r2SCAN gives the Ti-N pair (TiHf–NO) in monoclinic HfO₂ (ground-state configuration in each charge state) (remark: not checked against measurements) a charge-state +2 relaxation volume, Fermi level pinned to the valence band edge of -2.5 Å³ and a relaxation volume for q = +2, E_F at the CBM of -0.8 Å³.
HSE06 gives the O interstitial (Oᵢ) in 4H-SiC in P6₃mc (ground-state configuration along the migration path) (remark: not checked against measurements) a charge-state -2 relaxation volume, Fermi level pinned to the valence band edge of 10.1 Å³ and a relaxation volume for q = -2, E_F at the CBM of 9.4 Å³.